Simulation summary

Q: What does r2SCAN+rVV10 give for orthorhombic Ba$_{5}$Sn$_{2}$Sb$_{6}$ (barium tin antimonide) (Pbam)?
A: The VBM-referenced center of mass of the occupied Sb 5s partial DOS is -8.62 eV, the Sb 5p electron count per atom (filled states) is 4.3 and the VBM-referenced center of mass of the occupied Sb 5p partial DOS is -1.69 eV.